{"compound": "TlBi2", "space_group": "P6/mmm", "method": "r2SCAN+rVV10", "reflectance (450 nm) [%]": 63, "reflectance (550 nm) [%]": 67, "reflectance (633 nm) [%]": 76, "reflectance (650 nm) [%]": 75}
{"compound": "La₃RuCu", "space_group": "C2/m, monoclinic", "method": "r2SCAN meta-GGA", "quadrupole coupling size (Cu) [MHz]": 22.1, "highest NQR line (Cu) [MHz]": 11.6}
{"compound": "Ba₆Mn₅O₁₅", "space_group": "R32, rhombohedral", "method": "HSE06 hybrid DFT", "computed least direct gap [eV]": 2.81}
{"compound": "Pd₄PtSn", "space_group": "Cmmm, orthorhombic", "method": "r2SCAN meta-GGA", "permittivity at 633 nm (ε1)": -8.8, "permittivity at 633 nm (ε2)": 21}